We ran DFT (r2SCAN) on MnTaV2O8 (Cmmm) and found that its saturation magnetic polarisation Js is 0.56 T.